First-principles data

With PBEsol, we obtain for Li4Zn4SbP3 (P-43m) a longitudinal sound speed in the polycrystalline material of 5.400 km s⁻¹, a polycrystalline transverse sound velocity of 3.285 km s⁻¹ and a Debye temperature (elastic) of 423.7 K.